With HSE06 hybrid DFT, we obtain for a complex of N at the O position and Ge at the La position in hexagonal lanthanum sesquioxide (P-3m1, trigonal) (remark: Ge_La–N_O(+8) may not be converged) a total magnetisation (charge state +8) of 0 μ_B.
With HSE06 hybrid DFT, we obtain for Y at the Hf position in m-hafnium(IV) oxide (remark: the host may rearrange around Y_Hf(+1)) a total magnetisation (charge state +1) of 2 μ_B.